Computed values

Within r²SCAN, NaIrS₂ (P3̄m1) is found to have an electronic permittivity by r2SCAN of 8.51. Within r2SCAN+rVV10 with independent particles and HSE06's gap, at long wavelengths, TlBiS₂ (thallium bismuth sulfide) (R3m) (gap: HSE06, wavelength: 589, thickness: 500) is found to have a long-wave refractive index by independent particles of 3.45 and a long-wave birefringence by independent particles of 0.170. RbTi2N3 (P-3m1) was studied in r²SCAN, where its electronic permittivity equals 9.66, its lowest optical vibration at Γ equals 81 cm⁻¹, its highest vibration at Γ, with the longitudinal shift equals 673 cm⁻¹ and its mean frequency of the polar vibrations equals 133 cm⁻¹. Mg2RhB6 (Cmmm) was studied in r²SCAN, where its volume equals 9 Å³ per atom. CaAu₂BeGa (P4/nmm) was studied in r²SCAN, where its formation energy equals -0.5 eV per atom. Within HSE06, Ga₂O₃ (gallia) (Cmc2₁) is found to have a calculated band gap of 4.0 eV. Experiment gives Ga2O3 (β, C2/m) a band gap of 4.6 eV. Within PBEsol, harmonic, CsPbPS₄ (Pnma) is found to have a lowest optical phonon at Γ (negative if imaginary) by PBEsol of -43 cm⁻¹, a highest phonon at Γ without the LO shift by PBEsol of 557 cm⁻¹, a lowest phonon among the waves that double the cell (negative if imaginary) by PBEsol of -43 cm⁻¹, a most imaginary phonon (negative, or 0 if there is none) by PBEsol of -43 cm⁻¹ and a top of the phonon spectrum by PBEsol of 572 cm⁻¹. LaYAg₂ (Fm3̄m) was studied in r²SCAN, where its density equals 7.10 g/cm³, its energy above competing phases equals 24 meV/atom, its cohesive energy equals 3.72 eV/atom and its states at Fermi level equals 0.64 per eV per atom. MgIn₂ (Cmmm) was studied in anisotropic Eliashberg theory in PBEsol, where its superconducting temperature by anisotropic Eliashberg theory equals 1.3 K. Li₃Mg₂Pd₃Ge₃ (P3m1) was studied in PBEsol, where its net magnetic moment equals 0.0 μB per atom. Within r²SCAN, CaPd₂Zn₂ (I4/mmm) is found to have a net magnetic moment of 0.0 μB per atom. Ga2IBr (Amm2) was studied in r2SCAN+D4, where its holes' least distance to the next band, among the states near their edge equals 0.82 eV, its hole mass in the lightest direction equals 0.18 mₑ, its hole mass in the heaviest direction equals 3.04 mₑ, its holes' distance to the next band at their edge equals 1.04 eV, its mean hole mass within the layers equals 0.29 mₑ and its distance from the electrons' edge to the other spin's equals 0.00 eV. RbAcZr₂O₆ (Pmn2₁) (temperature: 300) was studied in Boltzmann equation in r2SCAN, where its mean lattice thermal conductivity in r2SCAN at 300 K equals 2.18 W/(m K), its lattice thermal conductivity in its worst direction at 300 K by the Boltzmann equation in r2SCAN equals 2.10 W/(m K), its ratio of the best direction's lattice thermal conductivity to the worst's at 300 K by the Boltzmann equation in r2SCAN equals 1.07, its mean width of the phonons, as a share of their frequency, at 300 K by the Boltzmann equation in r2SCAN equals 4.1 % and its share of the lattice thermal conductivity that is tunnelling between modes at 300 K by the Boltzmann equation in r2SCAN equals 27 %. Within PBEsol, BaMg₃Al₂ (P6/mmm) (wavelength: 250, thickness: 10) is found to have a yellowness b* of -3, a chroma C* of 3, a share of sunlight that a flat surface absorbs of 30 %, a transmittance of daylight through a film 10 nm thick of 21 %, a width of the hyperbolic range of photon energy of 0.00 eV and a contrast of the reflectance between polarisations at 250 nm of 1 points. Within r²SCAN, Ta₆BeSn₂ (P6̄2m) is found to have a volume of 18 Å³ per atom. Within r2SCAN+rVV10, Br₂ClF (P2₁/m) is found to have a formation energy of -0.3 eV per atom. Within DD-r2SCANH with spin-orbit coupling, CsSn₂Br₅ (Ima2) is found to have an excess of the least direct gap over the band gap by DD-r2SCANH of 0.19 eV. Ta₃SeS₅ (P31m) was studied in r2SCAN+rVV10, where its density equals 7.24 g/cm³, its energy above competing phases equals 25 meV/atom, its cohesive energy equals 5.93 eV/atom and its states at Fermi level equals 0.50 per eV per atom. Within r2SCAN+rVV10, ZrOF₂·6H₂O (P2/m) is found to have a static dielectric constant of 11. Within optB86b-vdW, MoO₂Br₂ (molybdenum dibromide dioxide) (Fmm2) is found to have a density of 4.24 g/cm³. Within a learned potential, Reuss's bound at 300 K, on a structure that the potential relaxed and DFT didn't, Sc2Nb3Sn3B (P63/mcm) is found to have a Reuss bulk modulus at 300 K by a learned potential of 111.2 GPa. zircon-type yttrium orthophosphate was studied in HSE06, of the electrons alone, at long wavelengths, where its birefringence equals 0.099 and its refractive index equals 1.734. Experimentally, it has a size of the birefringence of 0.095 (xenotime, at 589 nm) and a refractive index of 1.72. NaCl-type tin(II) sulfide was studied in optB86b-vdW, where its net magnetic moment equals 0.0 μB per atom. La₄Pt₂Au (I4̄2d) was studied in PBEsol, from the Fermi surface, where its mean plasma frequency equals 1.75 eV. MgIn₂Cl₄ (Fd3̄m) was studied in r²SCAN, where its net magnetic moment equals 0.0 μB per atom. Zr(SCN)₂S (P1̄) was studied in r2SCAN+rVV10, where its volume equals 21 Å³ per atom. Within r²SCAN, Na₃Ra₅Pt (I4mm) is found to have a formation energy of -0.2 eV per atom. Within phonons alone in PBEsol, at 300 K, ScNiGa5 (P4/mmm) is found to have a mean free path of electrons at 300 K of 9.0 nm. OsSbP (Pmn2₁) was studied in r²SCAN, where its density equals 10.51 g/cm³, its energy above competing phases equals 53 meV/atom and its cohesive energy equals 4.96 eV/atom. Li₂MoAgB₄ (P6̄m2) was studied in PBEsol, where its logarithmic mean energy of the phonons that couple equals 31.6 meV, its London penetration depth without defects equals 42 nm, its coherence length without defects equals 1004 nm, its spread of the superconducting gap over the Fermi surface equals 159 % and its product of λ and the phonons' mean square energy equals 1049 meV². Within r²SCAN, NbWO5(OH) (P1) is found to have a formation energy of -2.3 eV per atom. Within HSE06, Ga2SeS (Pnma) is found to have a calculated band gap of 2.1 eV.